With DFT-LDA, we obtain for tetragonal BeGeK2Te4 (I-4) (+1% biaxial strain in the (001) plane) a volume of 31.1 Å³/atom.